According to B3LYP, PbGe3Se4 (Pm) has a computed smallest direct gap of 1.926 eV.